Simulation summary

Within HSE06, Lu12AsPS8 (space group Amm2) (remark: doubtful: the cell and its end members may not have kept one structure) is found to have a ΔE_mix vs. Cmcm Lu6AsS4 and Cmcm Lu6PS4 of 0.241 meV per atom.